With DD-RSH-CAM, we obtain for N replacing O (N_O) in beta-gallium(III) oxide (on the 4i site with 3 Ga neighbours at a mean 1.87 Å) (remark: this method missed its lab check) a maximum stable charge state, q_max of 1 e and a lowest charge state that is stable of -1 e.

With DD-RSH-CAM, we obtain for an As interstitial defect (As_i) in monoclinic zirconium dioxide (space group P21/c) (remark: a lower state may be missing; this method missed its lab check) a maximum stable charge state, q_max of 5 e and a lowest charge state that is stable of -3 e.